Simulation summary

* high quartz (silicon dioxide): PBE (remark: doubtful: it includes the strain energy of another functional's geometry) formation enthalpy -2.76 eV atom⁻¹ [observed: SiO2 (alpha, P3121): formation enthalpy -910.94 kJ/mol (298 K)]
* orthorhombic CoPt3Si8 (cobalt platinum silicide) (space group #65): PBEsol (remark: doubtful: it includes the strain energy of another functional's geometry) formation enthalpy -0.51 eV atom⁻¹